First-principles data

According to r2SCAN+rVV10, Sr2CdTeO6 [No. 14] has a mean atomic volume of 14 A^3/atom.
According to r2SCAN+D4, a (0001) slab of As4S3 [No. 166] (remark: perhaps lowered by a distortion) has a surface energy γ of 0.3 J/m2.
At the DFT (PBEsol) level, RbPt5Ge2 [No. 123] shows a magnetic moment per atom of 0.0 μB per atom.
At the DFT (r2SCAN) level, Ca2MnIr3 [R-3m] shows an average formation energy E_f for a vacancy set of 1.65 eV.
At the r2SCAN+rVV10 level, CaZn5 [No. 191] shows a heat of formation of -0.3 eV atom⁻¹. In experiments on CaZn5 (P6/mmm), the formation enthalpy is -138.1 kJ/mol (ξ).
At the DFT (r2SCAN) level, Ti4SiN3 [P63/mmc] shows a lowest antisite pair formation energy of 3.38 eV.
At the DFT (r2SCAN) level, Y3Ni4P4 [No. 71] (remark: +0.92 eV on another face) shows a difference in adsorption energy (H minus NH2) at the r2SCAN level of 0.13 eV.
At the HSE06+D3 level, MgSb4Te7 [No. 164] shows a mean atomic volume of 30 A^3/atom.